Computed values

PBEsol ΔSCF on r2SCAN geometries run on monoclinic ZrO2 (P21/c), Cl on O's site next to La on Zr's site, charge +2, on the O site with 3 Zr at 2.05 to 2.16 Å, atom: O with 1 Cl at 1.81 Å, 2 Zr at 2.20 to 2.27 Å and 1 La at 2.43 Å, 1.8 Å from the defect (remark: such values missed their lab check) finished: O 1s core-level shift relative to the same site in the perfect crystal = 1.59 eV, O 1s core-level binding energy shift relative to the average over O sites in the perfect crystal = 1.37 eV
r2SCAN ΔSCF run on a-In–Ga–Zn–O with cation ratio In:Ga:Zn = 2:3:1, O atom (neighbours Ga at 1.93 Å (which has 5 O), Zn at 1.98 Å (4 O), In at 2.14 Å (6 O); 3.54 Å from the defect) at an O vacancy with one H 2.0 Å away (charge -1; as H on metal; the missing O was bonded to 1 In and 2 Ga; the metals nearest to the vacant site are In at 1.5 Å, Ga at 2.0 Å, Ga at 2.6 Å, Zn at 3.3 Å and Ga at 3.4 Å) (remark: not checked against measurements; a learned potential made the glass; it may ionize in a larger cell; metals trap two of the electrons, and in HSE06 such forms are almost never as stable as charge +1; without the cell's charged background, about 0.2 eV higher per unit of positive charge) finished: O 1s core-level shift (CLS) from the mean O binding energy in the pristine film = -0.22 eV
HSE06 ΔSCF on r2SCAN geometries run on a-In–Ga–Zn–O with cation ratio In:Ga:Zn = 2:1:1, O atom (of those within 4 Å) whose 1s level changes most at an O vacancy holding one H (charge -1; with two electrons trapped on metals) (remark: not checked against measurements; a learned potential made the glass; without the cell's charged background, about 0.2 eV higher per unit of positive charge; most sites may ionize in a larger cell; some sites aren't minima in HSE06; some sites include a lasting rearrangement of the glass; most sites are probably less stable than at charge +1) finished: mean O 1s binding-energy shift of the 3 sites coordinated by 3 In and 1 Zn, referenced to the mean for O in the defect-free film = -0.37 eV, average O 1s chemical shift for oxygen bonded to 1 In, 1 Ga and 1 Zn (5 sites, relative to the mean oxygen binding energy in the defect-free film) = -0.37 eV
r2SCAN ΔSCF run on hexagonal La2O3 (P-3m1), Si on La's site next to Si on La's site, charge 0, atom: O with 1 Si at 1.64 Å and 3 La at 2.51 to 3.27 Å, 1.6 Å from the defect (remark: such values missed their lab check) finished: O 1s core-level shift relative to the same site in the perfect crystal = 0.80 eV, O 1s core-level binding energy shift relative to the average over O sites in the perfect crystal = 0.93 eV, initial-state contribution to the O 1s core-level shift relative to the same site in the perfect crystal = 0.14 eV, final-state term of the O 1s CLS (referenced to the equivalent site in the defect-free bulk) = 0.66 eV
HSE06 ΔSCF run on SiO2-covered Si(110), O atom (bonded to 2 Si at 1.60 to 1.68 Å with an angle of 124°; 3.2 Å from the defect's centre; 4.3 Å into the amorphous SiO2 from the interface) at a Si dangling bond (backed by two O and one Si) with added O (charge -1; 1.8 Å into the amorphous SiO2 from the interface) in a stack (remark: atoms' shifts narrowly missed their lab check; one small model of the interface) finished: O 1s binding energy shift with respect to the same atom without the defect = -1.53 eV
PBEsol ΔSCF on HSE06 geometries run on bilayer of a-HfO2 on top of a-InGaZnO4, O atom (bonded to 1 H at 0.98 Å and 2 Ga at 1.86 to 1.90 Å; bonded to the added H; 4.2 Å into the amorphous InGaZnO4 from the interface) at a Ga vacancy with added 2 H (charge +2; spin moment 1 μB; 2.3 Å into the amorphous InGaZnO4 from the interface) in a stack (remark: atoms' shifts narrowly missed their lab check; one small model of the interface; the mean of any spin-split line; includes a wider rearrangement of the stack; atoms move off their sites) finished: O 1s binding energy shift with respect to the same atom without the defect = 1.44 eV
PBEsol ΔSCF on HSE06 geometries run on amorphous Al2O3 film on bixbyite-phase In2O3(001), O atom (bonded to 1 W at 1.77 Å and 1 In at 2.19 Å with an angle of 147°; bonded to the added W; 0.6 Å into the bixbyite In2O3 from the interface) at W on In's site with added H (charge +3; spin moment 1 μB; at the interface) in a stack (remark: atoms' shifts narrowly missed their lab check; one small model of the interface; the mean of any spin-split line; includes a wider rearrangement of the stack) finished: core-level O 1s binding-energy shift (relative to the mean line inside the bixbyite In2O3 without the defect) = 1.90 eV
r2SCAN ΔSCF on HSE06 geometries run on bilayer of a-HfO2 on top of a-InGaZn4O7, O atom (bonded to 1 Ga at 1.84 Å and 3 Zn at 2.01 to 2.13 Å; 3.0 Å from the defect's centre; 4.0 Å into the amorphous InGaZn4O7 from the interface) at an O vacancy with added 2 F (charge 0; 1.3 Å into the amorphous InGaZn4O7 from the interface) in a stack (remark: atoms' shifts narrowly missed their lab check; one small model of the interface) finished: O 1s binding energy shift with respect to the same atom without the defect = -0.37 eV
r2SCAN ΔSCF on r2SCAN+rVV10 geometries run on α-cristobalite SiO2(101) with 4.9 single silanols per nm², O atom (in C4H12NO3Si; bonded to 2 O; accepting an H bond from O) of the adsorbed product of the step O-SiH2(NEt2)* + O3 → O-SiH2(NEtCHMe-OOOH)* (earlier: SiH2(NEt2)2 binds at O-H and loses NEt2 as HNEt2), coverage 0.61 per nm² (remark: not checked against measurements; the product may have lower forms; less sure, as electrons probably drifted into a level that the hole pulls down) finished: O 1s binding energy shift referenced to O bonded to 2 O in the free O3 molecule = -6.67 eV, final-state (screening) contribution to the O 1s core-level binding-energy shift relative to O bonded to 2 O in gaseous O3 = -2.46 eV
PBEsol ΔSCF on HSE06 geometries run on bilayer of a-Al2O3 on top of a-InGa3Zn2O8, O atom (bonded to 1 Al at 1.77 Å, 1 Zn at 1.94 Å and 1 In at 2.14 Å; 2.5 Å from the defect's centre; 1.8 Å into the amorphous InGa3Zn2O8 from the interface) at N on O's site with added H (charge 0; 1.0 Å into the amorphous InGa3Zn2O8 from the interface) in a stack (remark: atoms' shifts narrowly missed their lab check; one small model of the interface) finished: ΔE_B(O 1s) referenced to the average line position inside the a-InGa3Zn2O8 layer without the defect = -0.63 eV, initial-state O 1s CLS vs. the mean line of the defect-free a-InGa3Zn2O8 interior = -0.84 eV, O 1s CLS, screening part (ref. mean line inside defect-free a-InGa3Zn2O8) = 0.21 eV
r2SCAN ΔSCF run on In-Zn-O in the amorphous phase (In:Zn at. ratio 1:5), O atom (neighbours Zn at 1.97 Å (which has 4 O), Zn at 2.01 Å (5 O), Zn at 2.01 Å (4 O), In at 2.21 Å (5 O)), defect-free, melt-quenched sample 4 (remark: not checked against measurements; a learned potential made the glass) finished: O 1s core-level shift (CLS) from the mean O binding energy in the pristine film = -0.04 eV
LAK ΔSCF on r2SCAN geometries run on In-Zn-O in the amorphous phase (In:Zn at. ratio 1:3), O atom (of a hydroxyl; neighbours Zn at 2.06 Å (which has 4 O), Zn at 2.07 Å (4 O), Zn at 2.12 Å (4 O); H at 0.972 Å; 0.97 Å from the defect) at interstitial H (charge +1; as a hydroxyl; nearest metals Zn at 2.3 Å, Zn at 2.4 Å, Zn at 2.5 Å, Zn at 2.8 Å and In at 3.3 Å) (remark: a learned potential made the glass; includes a lasting rearrangement of the glass; without the cell's charged background, about 0.2 eV higher per unit of positive charge) finished: O 1s core-level shift (CLS) from the mean O binding energy in the pristine film = 1.50 eV